Computed values

Calculations on an O atom (neighbours Ga at 1.90 Å (which has 5 O), In at 2.25 Å (6 O), In at 2.25 Å (6 O), In at 2.32 Å (5 O)) in InGaZnO4 in a low-density amorphous state at 5.53 g/cm³ (defect-free, quenched sample 1, 1 eV broadening, energy scale calibrated to ZnO's measured peak) with LAK with a full core hole on r²SCAN geometries (remark: such values missed their lab check; a learned potential made the glass) yield an O K-edge absorption onset at a cross section of 0.25 Mb of 531.49 eV, a centroid energy of the O K-edge absorption spectrum between 528 and 548 eV of 538.79 eV, an energy position of peak 1 of 3 in the O K-edge X-ray absorption near-edge structure of 534.8 eV, an O K-edge absorption peak energy (2nd of 3 peaks) of 539.0 eV and an energy of the 3rd of 3 peaks in the O K-edge XAS spectrum of 546.4 eV.
With r²SCAN with half a core hole, we obtain for an O atom (neighbours Zn at 1.86 Å (which has 3 O), Ga at 1.89 Å (4 O), Zn at 1.95 Å (3 O), Zn at 2.17 Å (3 O); 2.7 Å from the defect) at an O vacancy (charge 0; the missing O was bonded to 1 Ga and 2 Zn; nearest metals Zn at 1.6 Å, Ga at 1.6 Å, Zn at 2.2 Å, Zn at 2.6 Å and Ga at 3.3 Å) in In-Ga-Zn oxide (amorphous, 1:3:6 metal atomic ratio) (1 eV broadening, energy scale calibrated to ZnO's measured peak) (remark: such values missed their lab check; a learned potential made the glass) an O K-edge absorption onset at a cross section of 0.25 Mb of 532.41 eV, a centroid energy of the O K-edge absorption spectrum between 528 and 548 eV of 539.34 eV, an energy position of peak 1 of 4 in the O K-edge X-ray absorption near-edge structure of 534.9 eV, an O K-edge absorption peak energy (2nd of 4 peaks) of 537.3 eV, an energy of the 3rd of 4 peaks in the O K-edge XAS spectrum of 539.0 eV and an oxygen K-edge absorption peak energy (4th of 4 peaks) of 543.6 eV.
Calculations on an O atom (neighbours In at 2.16 Å (which has 5 O), In at 2.16 Å (5 O), In at 2.17 Å (5 O), In at 2.24 Å (7 O)) in In2O3 with an amorphous structure (defect-free, quenched sample 1, rearranged to a lower form, 1 eV broadening, energy scale calibrated to ZnO's measured peak) with LAK with a full core hole on r²SCAN geometries (remark: such values missed their lab check; a learned potential made the glass) yield an O K-edge absorption onset at a cross section of 0.25 Mb of 531.61 eV, a centroid energy of the O K-edge absorption spectrum between 528 and 548 eV of 538.44 eV, an energy position of peak 1 of 4 in the O K-edge X-ray absorption near-edge structure of 533.2 eV, an O K-edge absorption peak energy (2nd of 4 peaks) of 535.5 eV, an energy of the 3rd of 4 peaks in the O K-edge XAS spectrum of 540.4 eV and an oxygen K-edge absorption peak energy (4th of 4 peaks) of 543.8 eV.
With r²SCAN with a full core hole, we obtain for an O atom (neighbours Zn at 2.03 Å (which has 4 O), Zn at 2.03 Å (4 O), In at 2.13 Å (6 O), In at 2.25 Å (6 O)) in In-Ga-Zn oxide (amorphous, 2:1:1 metal atomic ratio) (defect-free, quenched sample 4, 1 eV broadening, energy scale calibrated to ZnO's measured peak) (remark: such values missed their lab check; a learned potential made the glass) an O K-edge absorption onset at a cross section of 0.25 Mb of 531.84 eV, a centroid energy of the O K-edge absorption spectrum between 528 and 548 eV of 538.17 eV, an energy position of peak 1 of 4 in the O K-edge X-ray absorption near-edge structure of 533.4 eV, an O K-edge absorption peak energy (2nd of 4 peaks) of 535.5 eV, an energy of the 3rd of 4 peaks in the O K-edge XAS spectrum of 537.4 eV and an oxygen K-edge absorption peak energy (4th of 4 peaks) of 547.1 eV.
With r²SCAN with half a core hole, we obtain for an O atom (neighbours Ga at 1.81 Å (which has 4 O), Ga at 1.92 Å (5 O), In at 2.19 Å (6 O); 1.67 Å from the defect) at an O vacancy (charge +2; the missing O was bonded to 3 Ga; nearest metals Ga at 2.0 Å, Ga at 2.1 Å, Ga at 2.2 Å, Zn at 2.7 Å and Zn at 3.1 Å) in amorphous In-Ga-Zn oxide (In:Ga:Zn = 1:2:1) (1 eV broadening, energy scale calibrated to ZnO's measured peak) (remark: such values missed their lab check; a learned potential made the glass) an O K-edge absorption onset at a cross section of 0.25 Mb of 532.43 eV, a centroid energy of the O K-edge absorption spectrum between 528 and 548 eV of 538.90 eV, an energy position of peak 1 of 4 in the O K-edge X-ray absorption near-edge structure of 534.5 eV, an O K-edge absorption peak energy (2nd of 4 peaks) of 540.1 eV, an energy of the 3rd of 4 peaks in the O K-edge XAS spectrum of 542.8 eV and an oxygen K-edge absorption peak energy (4th of 4 peaks) of 547.3 eV.
With r²SCAN with a full core hole, we obtain for an O atom (neighbours Ga at 1.85 Å (which has 4 O), Zn at 1.99 Å (4 O), Zn at 2.06 Å (4 O), Zn at 2.40 Å (4 O); 2.82 Å from the defect) at an O vacancy (charge 0; the missing O was bonded to 2 Ga and 1 Zn; nearest metals Ga at 1.4 Å, Ga at 1.6 Å, Zn at 1.7 Å, Ga at 3.1 Å and Ga at 3.5 Å) in In-Ga-Zn oxide (amorphous, 1:1:4 metal atomic ratio) (1 eV broadening, energy scale calibrated to ZnO's measured peak) (remark: such values missed their lab check; a learned potential made the glass) an O K-edge absorption onset at a cross section of 0.25 Mb of 532.02 eV, a centroid energy of the O K-edge absorption spectrum between 528 and 548 eV of 538.29 eV, an energy position of peak 1 of 4 in the O K-edge X-ray absorption near-edge structure of 534.5 eV, an O K-edge absorption peak energy (2nd of 4 peaks) of 537.4 eV, an energy of the 3rd of 4 peaks in the O K-edge XAS spectrum of 541.3 eV and an oxygen K-edge absorption peak energy (4th of 4 peaks) of 543.4 eV.
Calculations on an O atom (neighbours Ga at 1.86 Å (which has 4 O), Ga at 1.90 Å (4 O), In at 2.14 Å (6 O)) in amorphous In-Ga oxide (In:Ga = 3:1) (defect-free, quenched sample 1, 1 eV broadening, energy scale calibrated to ZnO's measured peak) with r²SCAN with a full core hole (remark: such values missed their lab check; a learned potential made the glass) yield an O K-edge absorption onset at a cross section of 0.25 Mb of 532.64 eV, a centroid energy of the O K-edge absorption spectrum between 528 and 548 eV of 538.42 eV, an energy position of peak 1 of 3 in the O K-edge X-ray absorption near-edge structure of 535.2 eV, an O K-edge absorption peak energy (2nd of 3 peaks) of 539.2 eV and an energy of the 3rd of 3 peaks in the O K-edge XAS spectrum of 544.8 eV.
Calculations on the O atom (of those within 4 Å) whose 1s level changes most at an O vacancy (charge +2) in In-Ga-Zn oxide (amorphous, 1:3:2 metal atomic ratio) with r²SCAN with half a core hole (remark: such values missed their lab check; a learned potential made the glass; some sites include a lasting rearrangement of the glass) yield a ⟨E_onset⟩ of the O K edge (mean of 16 sites, σ_abs = 0.25 Mb, broadening 1 eV, aligned to exp. ZnO peak) of 532.15 eV, a photon energy at which the O K-edge absorption cross-section rises to 0.25 Mb (lowest of 16 sites, 1 eV broadening, calibrated on the experimental ZnO peak) of 531.40 eV, an oxygen K-edge X-ray absorption threshold, highest of 16 sites, taken where the cross section reaches 0.25 Mb with 1 eV broadening and calibration against the measured peak of ZnO of 532.90 eV, a spread (1 s.d.) of the X-ray absorption onset at the oxygen K edge among 16 sites of 0.44 eV, an average O K-edge NEXAFS onset energy (5 sites each bonded to 2 Ga and 1 Zn, 0.25 Mb cross-section criterion, 1 eV broadening, aligned using the experimental ZnO peak) of 532.07 eV and a 3-site average of the K-shell photoabsorption threshold Eth of O in 3-fold Ga coordination (0.25 Mb crossing, 1 eV smearing, calibrated to the experimental ZnO peak position) of 532.43 eV.
With LAK with a full core hole on r²SCAN geometries, we obtain for an O atom (neighbours Zn at 1.89 Å (which has 4 O), Zn at 1.91 Å (4 O), Zn at 2.07 Å (3 O), In at 2.21 Å (7 O); 2.88 Å from the defect) at an O vacancy (charge 0; the missing O was bonded to 1 In and 3 Zn; nearest metals In at 1.5 Å, Zn at 1.5 Å, Zn at 2.4 Å, Zn at 2.9 Å and In at 3.5 Å) in In-Ga-Zn oxide (amorphous, 5:1:6 metal atomic ratio) (1 eV broadening, energy scale calibrated to ZnO's measured peak) (remark: such values missed their lab check; a learned potential made the glass; it may ionize in a larger cell) an O K-edge absorption onset at a cross section of 0.25 Mb of 532.09 eV, a centroid energy of the O K-edge absorption spectrum between 528 and 548 eV of 538.76 eV, an energy position of peak 1 of 3 in the O K-edge X-ray absorption near-edge structure of 534.0 eV, an O K-edge absorption peak energy (2nd of 3 peaks) of 539.1 eV and an energy of the 3rd of 3 peaks in the O K-edge XAS spectrum of 544.4 eV.
With r²SCAN with a full core hole, we obtain for an O atom (neighbours Zn at 1.93 Å (which has 4 O), Zn at 1.94 Å (4 O), Zn at 2.05 Å (4 O), In at 2.26 Å (5 O)) in amorphous ternary oxide containing indium and zinc in a mole ratio of 1 to 3 (defect-free, quenched sample 1, 1 eV broadening, energy scale calibrated to ZnO's measured peak) (remark: such values missed their lab check; a learned potential made the glass) an O K-edge absorption onset at a cross section of 0.25 Mb of 531.88 eV, a centroid energy of the O K-edge absorption spectrum between 528 and 548 eV of 538.88 eV, an energy position of peak 1 of 3 in the O K-edge X-ray absorption near-edge structure of 535.7 eV, an O K-edge absorption peak energy (2nd of 3 peaks) of 537.3 eV and an energy of the 3rd of 3 peaks in the O K-edge XAS spectrum of 545.8 eV.
With r²SCAN with half a core hole, we obtain for the O atom (of those within 4 Å) whose 1s level changes most at an O vacancy (charge 0) in In-Ga-Zn oxide (amorphous, 1:1:2 metal atomic ratio) (remark: such values missed their lab check; a learned potential made the glass; some sites may ionize in a larger cell; some sites aren't minima in HSE06; some sites include a lasting rearrangement of the glass) a ⟨E_onset⟩ of the O K edge (mean of 16 sites, σ_abs = 0.25 Mb, broadening 1 eV, aligned to exp. ZnO peak) of 531.73 eV, a photon energy at which the O K-edge absorption cross-section rises to 0.25 Mb (lowest of 16 sites, 1 eV broadening, calibrated on the experimental ZnO peak) of 530.56 eV, an oxygen K-edge X-ray absorption threshold, highest of 16 sites, taken where the cross section reaches 0.25 Mb with 1 eV broadening and calibration against the measured peak of ZnO of 532.63 eV, a spread (1 s.d.) of the X-ray absorption onset at the oxygen K edge among 16 sites of 0.55 eV, a centroid of the O K-edge X-ray absorption spectrum between 528 and 548 eV, broadened by 1 eV, aligned to the experimental peak of ZnO and averaged over 16 sites of 538.65 eV and a center of gravity of the O K-edge absorption spectrum between 528 and 548 eV (broadened by 1 eV, calibrated against the measured peak of ZnO, lowest of 16 sites) of 538.15 eV.
With r²SCAN with half a core hole, we obtain for an O atom (neighbours Ga at 1.83 Å (which has 4 O), In at 2.11 Å (5 O), In at 2.14 Å (5 O)) in In-Ga-Zn oxide (amorphous, 4:2:3 metal atomic ratio) (defect-free, quenched sample 2, 1 eV broadening, energy scale calibrated to ZnO's measured peak) (remark: such values missed their lab check; a learned potential made the glass) an O K-edge absorption onset at a cross section of 0.25 Mb of 531.59 eV, a centroid energy of the O K-edge absorption spectrum between 528 and 548 eV of 538.41 eV, an energy position of peak 1 of 3 in the O K-edge X-ray absorption near-edge structure of 532.7 eV, an O K-edge absorption peak energy (2nd of 3 peaks) of 534.9 eV and an energy of the 3rd of 3 peaks in the O K-edge XAS spectrum of 538.6 eV.
Calculations on an O atom (of a hydroxyl; neighbours In at 2.14 Å (which has 6 O), In at 2.34 Å (6 O), In at 2.43 Å (5 O); H at 0.969 Å; 0.97 Å from the defect) at interstitial H (charge +1; as a hydroxyl; nearest metals In at 2.5 Å, In at 2.8 Å, In at 2.9 Å, In at 3.1 Å and In at 3.1 Å) in In-Ga-Zn oxide (amorphous, 3:1:1 metal atomic ratio) (1 eV broadening, energy scale calibrated to ZnO's measured peak) with LAK with a full core hole on r²SCAN geometries (remark: such values missed their lab check; a learned potential made the glass) yield an O K-edge absorption onset at a cross section of 0.25 Mb of 533.10 eV, a centroid energy of the O K-edge absorption spectrum between 528 and 548 eV of 539.22 eV, an energy position of peak 1 of 3 in the O K-edge X-ray absorption near-edge structure of 535.1 eV, an O K-edge absorption peak energy (2nd of 3 peaks) of 541.0 eV and an energy of the 3rd of 3 peaks in the O K-edge XAS spectrum of 547.5 eV.
Calculations on an O atom (neighbours Ga at 1.93 Å (which has 4 O), In at 2.08 Å (5 O), In at 2.22 Å (6 O), In at 2.32 Å (6 O); 2.05 Å from the defect) at an O vacancy (charge +2; the missing O was bonded to 4 In; nearest metals In at 2.1 Å, In at 2.2 Å, In at 2.5 Å, In at 2.7 Å and Ga at 3.7 Å) in amorphous ternary oxide containing indium and gallium in a mole ratio of 1 to 1 (1 eV broadening, energy scale calibrated to ZnO's measured peak) with r²SCAN with half a core hole (remark: such values missed their lab check; a learned potential made the glass) yield an O K-edge absorption onset at a cross section of 0.25 Mb of 531.93 eV, a centroid energy of the O K-edge absorption spectrum between 528 and 548 eV of 538.64 eV, an energy position of peak 1 of 3 in the O K-edge X-ray absorption near-edge structure of 534.8 eV, an O K-edge absorption peak energy (2nd of 3 peaks) of 537.5 eV and an energy of the 3rd of 3 peaks in the O K-edge XAS spectrum of 545.5 eV.
With r²SCAN with half a core hole, we obtain for an O atom (neighbours Ga at 1.82 Å (which has 4 O), Zn at 2.01 Å (4 O), In at 2.08 Å (4 O); 2.77 Å from the defect) at an O vacancy (charge +2; the missing O was bonded to 1 Ga and 3 Zn; nearest metals Ga at 2.1 Å, Zn at 2.2 Å, Zn at 2.3 Å, Zn at 2.7 Å and Zn at 3.2 Å) in In-Ga-Zn oxide (amorphous, 2:1:2 metal atomic ratio) (1 eV broadening, energy scale calibrated to ZnO's measured peak) (remark: such values missed their lab check; a learned potential made the glass; includes a lasting rearrangement of the glass) an O K-edge absorption onset at a cross section of 0.25 Mb of 531.17 eV, a centroid energy of the O K-edge absorption spectrum between 528 and 548 eV of 538.72 eV, an energy position of peak 1 of 3 in the O K-edge X-ray absorption near-edge structure of 534.2 eV, an O K-edge absorption peak energy (2nd of 3 peaks) of 537.6 eV and an energy of the 3rd of 3 peaks in the O K-edge XAS spectrum of 543.2 eV.
Calculations on an O atom (neighbours Ga at 1.88 Å (which has 4 O), Zn at 1.90 Å (4 O), Zn at 1.95 Å (4 O), Zn at 2.10 Å (4 O)) in In-Ga-Zn oxide (amorphous, 3:1:2 metal atomic ratio) (defect-free, quenched sample 4, 1 eV broadening, energy scale calibrated to ZnO's measured peak) with r²SCAN with a full core hole (remark: such values missed their lab check; a learned potential made the glass) yield an O K-edge absorption onset at a cross section of 0.25 Mb of 532.70 eV, a centroid energy of the O K-edge absorption spectrum between 528 and 548 eV of 538.72 eV, an energy position of peak 1 of 2 in the O K-edge X-ray absorption near-edge structure of 537.4 eV and an O K-edge absorption peak energy (2nd of 2 peaks) of 544.7 eV.
Calculations on an O atom (neighbours In at 2.10 Å (which has 5 O), In at 2.19 Å (6 O), In at 2.27 Å (6 O), In at 2.33 Å (6 O)) in In-Ga-Zn oxide (amorphous, 4:1:1 metal atomic ratio) (defect-free, quenched sample 2, 1 eV broadening, energy scale calibrated to ZnO's measured peak) with LAK with a full core hole on r²SCAN geometries (remark: such values missed their lab check; a learned potential made the glass) yield an O K-edge absorption onset at a cross section of 0.25 Mb of 531.34 eV, a centroid energy of the O K-edge absorption spectrum between 528 and 548 eV of 538.14 eV, an energy position of peak 1 of 2 in the O K-edge X-ray absorption near-edge structure of 533.3 eV and an O K-edge absorption peak energy (2nd of 2 peaks) of 538.7 eV.